When BiLuCsF7 (space group Cmcm) is calculated with hybrid DFT (HSE06), the computed smallest direct gap is 6.78 eV.
We ran DFT (r2SCAN) on PtZr7Mg2 (space group P4mm) and found that its formation enthalpy is -0.19 eV per atom.
We ran hybrid DFT (HSE06) on AgGaAl2O5 (space group P3m1) and found that its net magnetization is 0.00 μB per atom.
When V2Cr3Li3S8 (space group P-3m1) (transition: Curie) is calculated with r2SCAN+rVV10 fit to orders, mean field, the TC^MFA (total-energy mapping) is 761 K.